## KLiRhF<sub>6</sub>(11-20) surface (#149), 7.8 Å film
r2SCAN+D3(BJ) results
remark: doubtful: it includes the strain energy of another functional's geometry
E<sub>surf</sub>: 0.94 J/m^2

## YSc<sub>4</sub>AlN<sub>6</sub>(100) surface (#12), 4.7 Å film
HSE06 results
remark: doubtful: it includes the strain energy of another functional's geometry
E<sub>surf</sub>: 3.33 J/m^2

## ScPdNi4 (F-43m), Zr substituting for Sc, 1 in 4
r2SCAN results
substitution energy: -0.34 eV

## Sn<sub>2</sub>GeTe<sub>4</sub> (#2), neutral Kr interstitial defect, 35-atom cell
r2SCAN results
density of electronic states g(E) within roughly 0.4 eV on either side of the Fermi level: 0.400 states/eV per atom

## TiNbC (#160), P atom occupying a C lattice site (site 2 of 2), 1 in 8
mBEEF results
remark: doubtful: it includes the strain energy of another functional's geometry
substitution energy: 1.03 eV

## CaBi<sub>2</sub>S<sub>4</sub>, neutral Bi vacancy in a sheet, 28-atom cell
r2SCAN+D3(BJ)-ATM results
remark: doubtful
E<sub>vac</sub> − E<sub>VBM</sub>: 6.11 eV

## Y<sub>2</sub>ScZr<sub>3</sub>N<sub>6</sub> (#12), neutral Zr antisite on the Y site, 36-atom cell, from the pure elements
PBEsol results
defect formation enthalpy ΔH<sub>f</sub>: -0.07 eV

## BaSr<sub>4</sub>Ca(110) surface (#123), 13.3 Å film
vdW-DF3-opt2 results
calculated energy gap: 0.00 eV

## K<sub>2</sub>V<sub>2</sub>HF<sub>3</sub>Cl<sub>4</sub> (#69)
PBEsol results
density of electronic states g(E) within roughly 0.4 eV on either side of the Fermi level: 0.422 states/eV per atom
DOS spin polarization near E<sub>F</sub>: 100 %
highest spin moment of any atom: 1.386 μB
excess enthalpy over a mechanical mixture of P4/mmm KVF<sub>2</sub>Cl<sub>2</sub> and P4/mmm KVH<sub>2</sub>Cl<sub>2</sub>: -0.739 meV per atom

## Sc<sub>2</sub>H<sub>2</sub>ClBr<sub>3</sub> (#156), Te atom occupying a Br lattice site (site 3 of 3), 1 in 12
rVV10 results
remark: doubtful: the moment doesn't fit the electron count, so bands are partly filled on this k-mesh
total spin magnetic moment of the cell: 0.778 μB
highest spin moment of any atom: 0.370 μB

## LaNiIn(10-10) surface (#189), 19.2 Å film
r2SCAN results
calculated energy gap: 0.00 eV

## Zr<sub>3</sub>In<sub>2</sub>Al (#123), Zn atom occupying an Al lattice site, 1 in 4
PBEsol results
substitution energy: 0.42 eV